Task: estimate the MACE-MPA-0+D3(BJ) (machine-learned potential) result for cubic K₂SnCl₆ [Fm3̄m, No. 225].
Answer: enthalpy of formation -1.73 eV/atom
When it is measured, the formation enthalpy is -1477 kJ/mol (298 K).

Q: What does PBEsol give for monoclinic YSc₄In₃N₈ [Pm, No. 6]?
A: The electron band mass is 0.39 m_e.

Task: estimate the PBE+D3(BJ) result for orthorhombic BeBrCl [Pbam, No. 55] (-2% uniaxial strain parallel to [001]).
Answer: static dielectric constant ε_0 3.8

Q: What does r²SCAN give for monoclinic TaVO₅ [Pm, No. 6] (at a pressure of 4.5 GPa) (remark: doubtful)?
A: The computed E_g is 1.29 eV.